First-principles data

zinc-blende gallium arsenide (F-43m, #216), Mn substituting for Ga (MnGa), net spin 4 μB at charge 0 and 5 μB at charge -1 by DD-r2SCAN (remark: depends on the cell's size) => acceptor ionization energy (1-/0) 0.20 eV, acceptor level (1-/0) below Ec 1.15 eV [experiment: GaAs (F-43m): defect level above the valence band = 110 meV (for Mn, acceptor, approximate), defect level above the valence band = 0.111 eV (for Mn, acceptor, Ga site)]